1. AlF$_{3}$ (aluminum fluoride) (space group #198): DFT (r2SCAN) total magnetic moment per atom 0.00 μB per atom
2. KNi$_{6}$N$_{2}$ (space group #227): r2SCAN+rVV10 total magnetic moment per atom 0.00 μB per atom
3. NaLiCoS2 (space group P3m1): hybrid DFT (HSE06) total magnetic moment per atom 0.00 μB per atom
4. MnUO$_{4}$ (manganese uranate) (space group #74): DFT-PBE total magnetic moment per atom 0.83 μB per atom
5. KYGeS4 (space group P21, #4): HSEsol total magnetic moment per atom 0.00 μB per atom
6. CaYb2I6 (space group P42/m): DFT (r2SCAN) total magnetic moment per atom 0.00 μB per atom
7. CsMg$_{4}$P$_{3}$ (space group #38): HSEsol total magnetic moment per atom 0.00 μB per atom
8. Hg$_{2}$B$_{2}$O$_{5}$ (space group #11): r2SCAN+rVV10 total magnetic moment per atom 0.00 μB per atom
9. NaCuF$_{4}$ (space group #14): DFT-PBE total magnetic moment per atom 0.00 μB per atom
10. Cs$_{2}$NaMnBr$_{6}$ (space group #139): r2SCAN+U+rVV10 total magnetic moment per atom 0.40 μB per atom
11. C$_{3}$S$_{2}$Cl$_{4}$ (space group #2): vdW-DF2 total magnetic moment per atom 0.00 μB per atom
12. RbTlMg$_{2}$F$_{6}$ (space group #225): r2SCAN0 total magnetic moment per atom 0.00 μB per atom
13. YFe$_{2}$B$_{2}$ (space group #139): DFT-PBE total magnetic moment per atom 0.00 μB per atom
14. Eu$_{2}$AlTaO$_{6}$ (space group #225): DFT-PBE total magnetic moment per atom 1.40 μB per atom
15. Na3Cr2H9 (space group R3): DFT (r2SCAN) total magnetic moment per atom 0.43 μB per atom
16. NiAlSi (space group P4/nmm): DFT (r2SCAN) total magnetic moment per atom 0.00 μB per atom
17. FeAuI4 (space group I-4): DFT (r2SCAN) total magnetic moment per atom 0.00 μB per atom
18. RbMnZrF$_{7}$ (space group #63): r2SCAN+U (remark: the magnetic order is undecided) total magnetic moment per atom 0.50 μB per atom
19. K$_{3}$BiS$_{4}$ (space group #217): DFT-PBE total magnetic moment per atom 0.00 μB per atom
20. orthorhombic TiNiSi: DFT (r2SCAN) total magnetic moment per atom 0.00 μB per atom
21. SrCa3Pb2 (space group I-42d): DFT (r2SCAN) total magnetic moment per atom 0.00 μB per atom
22. Na3MnCl6 (space group P21/c): r2SCAN+U (remark: the magnetic order is undecided) total magnetic moment per atom 0.40 μB per atom
23. Mn$_{5}$Ge$_{2}$Si (space group #63): DFT (r2SCAN) total magnetic moment per atom 1.84 μB per atom
24. BiThTe (space group #129): DFT (r2SCAN) total magnetic moment per atom 0.00 μB per atom
25. NaHfON (space group #166): DFT (r2SCAN) total magnetic moment per atom 0.00 μB per atom
26. Sn$_{2}$OS (space group #26): optB86b-vdW total magnetic moment per atom 0.00 μB per atom
27. CrGe$_{2}$O$_{6}$ (space group #31): r2SCAN+U (remark: the magnetic order is undecided) total magnetic moment per atom 0.22 μB per atom
28. LiGdCuI$_{5}$ (space group #9): DFT (r2SCAN) (remark: the magnetic order is undecided) total magnetic moment per atom 0.88 μB per atom
29. LuNi$_{2}$Ge$_{2}$ (space group #139): DFT-PBE total magnetic moment per atom 0.00 μB per atom
30. RaFeO$_{3}$ (space group #164): r2SCAN+U total magnetic moment per atom 0.00 μB per atom
31. SrRhSi (space group #129): DFT-PBE total magnetic moment per atom 0.00 μB per atom
32. RbCrCl$_{3}$ (space group #15): DFT-PBE total magnetic moment per atom 0.00 μB per atom